DFT results

A surface Hf atom (bonded to 6 O, and to F of the adsorbate; 1.2 Å below the adsorbate-free surface's top heavy atom) beside intact adsorbed hexafluorobutadiene on bare monoclinic HfO2(001) (coverage 0.95 per nm²) was studied in PBEsol ΔSCF on r2SCAN+rVV10 geometries (remark: its lab check passed, but had no case like this; the surface is metastable, as it has a lower form; at best metastable, as a reacted form is lower; a bond of the surface opens; less sure for a transition metal in a compound), where its ΔBE(Hf 4f7/2) vs. the substrate peak equals 0.26 eV.